{"formula": "WTa2N3", "sg": "P-6", "xc": "SCAN", "DOS near E_F (about ±0.2 eV) [states/eV per atom]": 0.339}
{"formula": "Ni2PdPt3Co2", "sg": "Pmm2", "xc": "optB88-vdW", "DOS near E_F (about ±0.2 eV) [states/eV per atom]": 1.463, "spin polarisation in the vicinity of the Fermi level [%]": -67.36, "highest spin magnetic moment among all atomic sites [Bohr magnetons]": 1.871}